Formula & Symmetry & System & Theory & Result \\
\hline
Hf$_3$In & P6$_3$/mmc & - & TM & density of states within about 0.4 eV of the Fermi level 0.856 states/eV per atom \\
Sc4Ga2CN & P-3m1 & - & r2SCAN+SOC & density of states within about 0.4 eV of the Fermi level 0.414 states/eV per atom \\
Ga$_4$NP$_2$Sb & P3m1 & - & DFT-PBEsol & density of states within about 0.4 eV of the Fermi level 0.133 states/eV per atom \\
Al$_6$N$_4$PSb & Cm & neutral aluminum vacancy (V$_\text{Al}$) (site 2 of 6), supercell size: 24 atoms & HSE12s+SOC & density of states within about 0.4 eV of the Fermi level 0.178 states/eV per atom \\
Al$_3$Sc$_{12}$Ti & P4/mmm & neutral aluminum interstitial (Al$_\text{i}$), supercell size: 32 atoms & DFT-PBEsol & density of states within about 0.4 eV of the Fermi level 1.228 states/eV per atom \\
Hf3PtCu2Zn3 & P-62m & - & AM05 & density of states within about 0.4 eV of the Fermi level 0.725 states/eV per atom \\
Al$_6$CuRu$_5$ & Immm & neutral oxygen in an interstitial position (O$_\text{i}$), supercell size: 24 atoms & v2-sregTM & density of states within about 0.4 eV of the Fermi level 0.428 states/eV per atom \\
GaMgRh & P31m & neutral rhodium vacancy (V$_\text{Rh}$) (next to 6 Ga and 3 Mg), supercell size: 27 atoms & BLYP & density of states within about 0.4 eV of the Fermi level 0.391 states/eV per atom \\
Al$_5$SnSr$_5$ & P-6m2 & lead replacing aluminum (Pb$_\text{Al}$) (3-fold site), 1/20 substitution & optB88-vdW & density of states within about 0.4 eV of the Fermi level 0.371 states/eV per atom \\
Sr2CuS3 & Immm & - & DFT-PBEsol & density of states within about 0.4 eV of the Fermi level 0.129 states/eV per atom \\
MoCoPt14 & P4/mmm & neutral Pt vacancy (site 5 of 5), 32-atom cell & DFT-r2SCAN & density of states within about 0.4 eV of the Fermi level 0.999 states/eV per atom; spin polarisation near the Fermi level -1.61 %; net spin moment of the cell 6.54 μB; largest spin moment on one atom 2.365 μB \\
Ag$_5$Al$_7$Sr & Imm2 & palladium replacing silver (Pd$_\text{Ag}$) (12-fold site), 20% Pd-doped & r2SCAN+SOC & density of states within about 0.4 eV of the Fermi level 0.278 states/eV per atom \\
C$_3$Hf$_7$ & R-3m & neutral hafnium vacancy (V$_\text{Hf}$) (site 2 of 4), supercell size: 30 atoms & mTASK & density of states within about 0.4 eV of the Fermi level 0.519 states/eV per atom \\
Co$_7$Ga & Fm-3m & - & DFT (LDA) & density of states within about 0.4 eV of the Fermi level 1.555 states/eV per atom; spin polarisation near the Fermi level -49.69 %; largest spin moment on one atom 1.433 μB \\
AgAl$_3$Ge$_2$Y$_3$ & P31m & neutral yttrium vacancy (V$_\text{Y}$), supercell size: 27 atoms & DFT-r2SCAN & density of states within about 0.4 eV of the Fermi level 0.396 states/eV per atom \\
Ga$_2$Ir$_3$Mg$_3$Zn & P-62m & silver replacing iridium (Ag$_\text{Ir}$), 1/9 substitution & DFT-PBEsol & density of states within about 0.4 eV of the Fermi level 0.308 states/eV per atom \\
CaPd$_3$Si$_2$ & Imm2 & tantalum replacing calcium (Ta$_\text{Ca}$) (site 2 of 2), 1/6 substitution & optB88-vdW & density of states within about 0.4 eV of the Fermi level 0.449 states/eV per atom \\
Sc2BiS & R-3m & W substituting for Bi, 1 in 7 & OFR2 & density of states within about 0.4 eV of the Fermi level 0.619 states/eV per atom \\
GePt$_2$ & I4/mmm & antimony replacing germanium (Sb$_\text{Ge}$), 1/8 substitution & r2SCAN+SOC & density of states within about 0.4 eV of the Fermi level 0.275 states/eV per atom \\
C$_5$Hf$_6$ & R-3m & - & HSE12s & density of states within about 0.4 eV of the Fermi level 0.380 states/eV per atom \\
beta1-AlCu$_3$ & - & chromium replacing copper (Cr$_\text{Cu}$) (next to 4 Al and 4 Cu), 1/24 substitution & DFT-r2SCAN & density of states within about 0.4 eV of the Fermi level 0.283 states/eV per atom; spin polarisation near the Fermi level -6.50 %; largest spin moment on one atom 3.403 μB \\
S$_3$TeVW & P3m1 & neutral vanadium vacancy (Vac$_\text{V}$) (6-fold site), supercell size: 36 atoms & r2SCAN+D3(BJ) & density of states within about 0.4 eV of the Fermi level 0.263 states/eV per atom; spin polarisation near the Fermi level -2.40 %; net spin moment of the cell 3.695 μB; largest spin moment on one atom 1.040 μB \\
AgGaSc & P-6m2 & palladium replacing silver (Pd$_\text{Ag}$), 25% Pd-doped & DFT-HSE06 & density of states within about 0.4 eV of the Fermi level 0.403 states/eV per atom \\
Pd$_5$Se$_8$ & I-4m2 & neutral antisite palladium on the selenium sublattice (Pd$_\text{Se}$) (3-fold site), supercell size: 26 atoms & HSEsol & density of states within about 0.4 eV of the Fermi level 0.300 states/eV per atom \\
MgGa5O8 & F-43m & - & r2SCAN+D3(BJ) & density of states within about 0.4 eV of the Fermi level 0.083 states/eV per atom \\
Be$_{17}$Zr$_2$ & R-3m & - & HSEsol+SOC & density of states within about 0.4 eV of the Fermi level 0.137 states/eV per atom \\
SrMgAu2Ge2 & C2/m & In substituting for Au, 1 in 8 & DFT-PBEsol & density of states within about 0.4 eV of the Fermi level 0.376 states/eV per atom \\
Al$_3$Ca$_2$Pt & R-3m & neutral carbon in an interstitial position (C$_\text{i}$), supercell size: 24 atoms & DFT-HSE06 & density of states within about 0.4 eV of the Fermi level 0.347 states/eV per atom \\
W3Mo4 & I4/mmm & neutral W vacancy (next to 8 Mo), 35-atom cell & DFT-r2SCAN & density of states within about 0.4 eV of the Fermi level 0.534 states/eV per atom \\
C$_6$Nb$_2$Si$_3$W & P3m1 & neutral silicon vacancy (V$_\text{Si}$) (site 1 of 3), supercell size: 48 atoms & DFT-PBEsol & density of states within about 0.4 eV of the Fermi level 0.314 states/eV per atom \\
hP12-tungsten diboride & P6$_3$/mmc & bismuth replacing tungsten (Bi$_\text{W}$), 6.25% Bi-doped & DFT-PBEsol & density of states within about 0.4 eV of the Fermi level 0.281 states/eV per atom \\
Ga$_3$Mg$_3$Pd$_2$Rh & P-62m & indium replacing magnesium (In$_\text{Mg}$), 1/9 substitution & DFT-PBEsol & density of states within about 0.4 eV of the Fermi level 0.404 states/eV per atom \\